Computed values

crystal & case & method & remark & Bader charge of the Zr atom [e] & Σq_Bader over the ligands [e] & Zr atom outward displacement [Å] & bond length from the Zr atom to its nearest bonded surface atom [Å] & remaining back-bond count of the Zr atom to the surface \\
\hline
($\bar{1}$11) surface of β-ZrF$_4$ & top Zr atom (originally bonded to 6 F) carrying 3 OCH3 (the surface has 3 F fewer), 1.80 nm² cell & r2SCAN+rVV10 & a state may be metastable & 2.78 & -1.78 & 0.01 & 2.04 & 3 \\